Calculated properties

Formula, Symmetry, Functional, Result
Ba2HfZrSO5, Imma, DFT-PBE, average distance from S to its 2 nearest neighbors 2.583 angstrom
Ta2Se4S, Cm, PBE+D3(BJ), average distance from S to its 2 nearest neighbors 2.386 angstrom; average distance from Se to its 2 nearest neighbors 2.569 angstrom
AuHg3SO, Pmm2, PBE+D3(BJ), average distance from S to its 2 nearest neighbors 2.355 angstrom
InAlSO2, P1, DFT-PBEsol, average distance from S to its 2 nearest neighbors 2.403 angstrom
BPSO3, P1, DFT-PBEsol, average distance from S to its 2 nearest neighbors 1.992 angstrom
ordered Ga2Se1.5S1.5, P1, DFT-PBE, average distance from S to its 2 nearest neighbors 2.373 angstrom